Calculated properties

Calculations on a film of TiGe2 on H-terminated diamond (111) with DFT (r2SCAN) yield an interface energy of 0.47 J/m².